formula  space group  system  theory  remark  density of states within about 0.4 eV of the Fermi energy [states/eV per atom]
HfZrC2  R-3m  neutral O interstitial, 28-atom cell  DFT-PBE  -  0.158
ZrTa2C3  C2/m  scandium dopant on a zirconium site, 25% Sc  DFT-PBE  -  0.270
W3MoSi8  P2/m  -  DFT-PBEsol  doubtful: the average over energy may be far from the value at the Fermi level itself, and can even change the other way  0.122
CrMoN2  P6_3/mmc  titanium dopant on a molybdenum site, 25% Ti  revPBE  -  0.579